First-principles data

NbMoN2 (space group P-3m1), -3% uniaxial strain along [0001], other dimensions held; DFT (PBE) (remark: doubtful); strain-induced change in total energy 24.52 meV per atom
ZrTi3O8 (space group Pm), +1% uniaxial strain along [100]; rigid-ion Morse (force field); strain-induced change in total energy 0.080 meV per atom; axial stress under uniaxial loading (tensile positive) 0.269 GPa
ordered Hf0.8Ti0.2Se2, ultrathin sheet, +2% biaxial strain in its plane; PET-OMAD-S (machine-learned potential); strain-induced change in total energy 6.487 meV per atom; mean in-plane 2D stress (positive = tensile) 1.301 N/m
Si7Ge4Sn3 (space group Cm), +3.6% biaxial strain in the (010) plane, other dimensions held; optB88-vdW; strain-induced change in total energy 28.15 meV per atom; mean in-plane normal stress in the tension-positive convention 4.670 GPa
TaNbN2 (space group Pmm2), +2.4% biaxial strain in the (100) plane, other dimensions held; PET-MAD-S 1.6 (machine-learned potential); strain-induced change in total energy 25.26 meV per atom; mean in-plane normal stress in the tension-positive convention 15.20 GPa
W2S3Se (space group P3m1), +1% uniaxial strain along [11-20]; PET-OMAD-S+D3(BJ) (machine-learned potential); strain-induced change in total energy 1.122 meV per atom; axial stress under uniaxial loading (tensile positive) 2.189 GPa
InGaPSb (space group Pmm2), +2.4% biaxial strain in the (100) plane, other dimensions held; DFT (PBE); strain-induced change in total energy 11.88 meV per atom; mean in-plane normal stress in the tension-positive convention 2.731 GPa
DyPtBi (space group F-43m), -1.5% biaxial strain in the (001) plane; PET-OMat-S (machine-learned potential); strain-induced change in total energy 5.514 meV per atom; mean in-plane normal stress in the tension-positive convention -2.378 GPa
ordered Mg0.5Zn0.5O (space group Cm), +2% uniaxial strain along [100]; DFT (PBE); strain-induced change in total energy 1.730 meV per atom; axial stress under uniaxial loading (tensile positive) 2.347 GPa
HfGe4SiN8 (space group R3m), +1.6% biaxial strain in the (10-10) plane; DFT (PBEsol); strain-induced change in total energy 6.994 meV per atom; mean in-plane normal stress in the tension-positive convention 6.775 GPa
BAl5N5P (space group P3m1), +2.4% uniaxial strain along [0001], other dimensions held; PET-OMat-S (machine-learned potential); strain-induced change in total energy 7.038 meV per atom; axial stress under uniaxial loading (tensile positive) 8.476 GPa
NaAgCuF4 (space group Pc), +2.25% shear strain between [010] and [001]; SevenNet-l3i5 (machine-learned potential); strain-induced change in total energy 0.264 meV per atom; σ_shear 0.276 GPa
Zr4CN3 (space group R-3m), +2.4% biaxial strain in the (0001) plane, other dimensions held; PET-OMat-S (machine-learned potential); strain-induced change in total energy 23.17 meV per atom; mean in-plane normal stress in the tension-positive convention 11.90 GPa
SnSi2O6 (space group C222), -1% uniaxial strain along [010]; DFT (LDA); strain-induced change in total energy 0.252 meV per atom; axial stress under uniaxial loading (tensile positive) -0.426 GPa
RuCo3GeSi3 (space group R3), +1.5% biaxial strain in the (0001) plane; PET-OMat-S (machine-learned potential); strain-induced change in total energy 5.514 meV per atom; mean in-plane normal stress in the tension-positive convention 4.838 GPa
RbSn2AsBr2 (space group P-6m2), +0.75% shear strain between [1-100] and [11-20]; PET-OMAD-S (machine-learned potential); strain-induced change in total energy 0.032 meV per atom; σ_shear 0.050 GPa